Computed values

compound & symmetry & system & observed & theory & remark & surface energy [J/m²] \\
\hline
YAuSn & P6$_{3}$mc & (10$\bar{1}$0)-oriented surface, thickness t = 4.1 Å & - & GGA-PBE & - & 1.11 \\
TiCo6Ge6 & P6/mmm & (10-11) surface, 11.4 Å film & - & LDA & doubtful: it includes the strain energy of another functional's geometry & 1.97 \\
CuSnAs$_{2}$ & I$\bar{4}$2d & (1 1 0)-oriented surface, thickness t = 8.2 Å & - & rev-vdW-DF2 & doubtful: it includes the strain energy of another functional's geometry & 0.73 \\
ordered Cd$_{0.5}$Zn$_{0.5}$S & R3m & (11$\bar{2}$0)-oriented surface, thickness t = 3.9 Å & - & GGA-PBEsol & - & 0.35 \\
cubic TiS$_{2}$ & Fd$\bar{3}$m & (0 0 1)-oriented surface, thickness t = 4.8 Å & - & PET-OMat-S+D3(BJ) (machine-learned potential) & - & 0.67 \\
α-cristobalite-like CO$_{2}$ & - & (1 0 0)-oriented surface, thickness t = 6.1 Å & - & GGA-PBE & - & -0.68 \\
InGa$_{2}$N$_{3}$ & Imm2 & (0 1 0)-oriented surface, thickness t = 20.0 Å & - & GGA-PBEsol & doubtful: it includes the strain energy of another functional's geometry & 1.85 \\
cubic SrF$_{2}$ & - & (1 1 1)-oriented surface, thickness t = 10.2 Å & surface energy = 0.42 J/m² (single crystal, (111) face, cleavage) & r²SCAN & - & 0.44 \\